* rhombohedral BaTiO₃, fluorine at an interstitial site (Fᵢ): DFT-r2SCAN (remark: the spin is unsure; a lower state may be missing) number of unpaired electrons (q = +1) 0.0, number of unpaired electrons (q = -1) 0.0
* Cu-terminated C2/m CuAl(100) with a flat, clean surface, cut with its top layer 0.14 Å above the next (Al) layer, primitive surface cell, cell with β = 125°: PBEsol + Boltzmann transport (remark: the same calculation in r2SCAN missed its lab check on pure metals) 1 − p, with p the Fuchs specularity parameter (0 for specular reflection) 0.257, surface-scattering contribution to the resistivity–thickness product per surface, thick-film limit, averaged over current directions 5.18 μΩ cm nm, thickness-normalised excess resistivity Δρ·d for one surface of a thick film, current in the [010] direction 3.69 μΩ cm nm, thickness-normalised excess resistivity Δρ·d for one surface of a thick film, current in the [001] direction 6.66 μΩ cm nm, unrelaxed 1 − p, with p the Fuchs specularity parameter (0 for specular reflection) 0.284, (ρ_film − ρ_0)·t/2 for a thick film with two identical, totally diffuse surfaces 20.13 μΩ cm nm
* gaseous C2H5F, name: fluoroethane: binary-encounter-Bethe (BEB) theory on Hartree-Fock orbitals with an ωB97M-V threshold (remark: not checked against measurements; its ionization threshold is unsure) total electron-impact ionization cross section Q_ion(200 eV) 5.17 Å², total electron-impact ionization cross section Q_ion(500 eV) 3.19 Å², total electron-impact ionization cross section Q_ion(1000 eV) 1.97 Å²
* the gas-phase dissociative electron attachment e⁻ + Ni(PF3) → Ni + PF3⁻: B2GP-PLYP-D3(BJ)//ωB97X-D3(BJ) (remark: not checked against measurements; the double hybrid and the other functionals disagree) thermochemical threshold at 0 K 2.78 eV
* rhombohedral CaSi₂ in R3̄m, silicon self-interstitial (Siᵢ), lowest-energy non-dumbbell interstitial found, in an open site: DFT-r2SCAN defect relaxation volume (96-site supercell) 10.2 Å³, Q_Bader(Si_i) -0.45 e
* OH-terminated α-cristobalite SiO₂(101) bearing 4.9 single Si–OH groups per square nanometer, N atom (in C6H18HfN3OZn; bonded to 2 C, Zn and Hf) of the adsorbed product of the step Zn-O-H* + Hf(NMe2)4 → Zn-O-Hf(NMe2)3* + HNMe2 (earlier: ZnMe2 binds at O-H and loses Me as CH4, then H2O replaces the grafted group's Me with OH, releasing CH4), adsorption density 0.61 nm⁻²: PBEsol ΔSCF on r2SCAN+rVV10 geometries (remark: its lab check passed, but had no case like this; the product may have lower forms) nitrogen 1s ionisation energy referred to the adsorbate-free surface's vacuum level after calibration against a single measured line 404.46 eV
* tricarbonyl(2,3-dimethylbutadiene)ruthenium adsorbed on amorphous Si3N4 with 4.3 NH2 and 4.3 NH per nm², molecular adsorption, coverage 0.86 nm⁻²: HSE06-D3//r2SCAN+rVV10 (remark: not checked against measurements; one small patch, and a learned potential made the glass; the surface is metastable, as it has a lower form) ΔE_ads (negative means binding) -0.82 eV
* surface reaction HCOO_ads → HCO_ads + O_ads on single-crystal Mo(110): optB88-vdW//rev-vdW-DF2 (remark: not checked against measurements) ΔE of reaction with adsorbates at infinite separation -1.50 eV
* breakdown of CH₃OH already adsorbed on ruthenium (101̄5) into CH₃* and OH*: rev-vdW-DF2 (remark: a lower path, on which other bonds change too, may exist) carbon-oxygen distance in the activated complex (bond being broken) 2.01 Å, ν_imag of the transition state (magnitude, slab frozen) 567 cm^-1, net adsorbate charge at the transition state from Bader analysis -0.26 e, ZPE correction to the forward barrier -0.18 eV
* OH on non-crystalline Al₂O₃ with 7.2 F per nm², molecular adsorption, coverage 0.90 nm⁻²: r2SCAN+rVV10 (remark: one small patch, and a learned potential made the glass; the surface is metastable, as it has a lower form) adsorbate net charge from Bader analysis -0.86 e, vacuum level shift upon adsorption -0.42 eV, absolute Hirshfeld spin moment of the adsorbate 0.01 μ_B
* La-substituted ZrO₂ in the tetragonal P42/nmc structure (6.25% of cation sites, filled layer by layer in adjacent planes normal to the polar phase's c axis) with charge-balancing vacancies on 1.56% of the O sublattice, Zr₃₀La₂O₆₃ supercell, zero stress: DFT (LDA) (remark: the same calculation in r2SCAN+rVV10 missed its lab check) mean static relative permittivity at constant strain 34.9, ε_min^S (static, smallest principal value) 25.5, middle eigenvalue of the static dielectric tensor at fixed strain 36.5, highest principal component of the static clamped-strain permittivity 42.6
* NH3 adsorbed on Si(111), with one OH on each top Si atom, coverage 0.87 per nm², intact: CCSD(T)-corrected RPA+rSE//r2SCAN+rVV10 (remark: not checked against measurements; an idealized termination) ΔE_ads (negative means binding) -0.66 eV